Crystal	Symmetry	Case	Method	Electron affinity (EA) [eV]
Fe1 Na1 O2(112̄0) surface	R3̄m	4.3 Å thick film	RPBE	3.0